Computed values

compound & space group & case & functional & result \\
\hline
CsRbK$_2$Au$_2$Sb$_2$ & Pm, #6 & ε$_{biax}$ = -0.5% in the (001) plane & r²SCAN & frequency of the lowest Γ-point optical mode (negative values denote imaginary frequencies) 33.23 cm⁻¹; orientationally averaged electronic relative permittivity ε$_r$,∞ 6.577; directionally averaged long-wavelength refractive index 2.565 \\
La$_4$Sc & R$\bar{3}$m, #166 & - & r²SCAN & frequency of the lowest Γ-point optical mode (negative values denote imaginary frequencies) 27.00 cm⁻¹ \\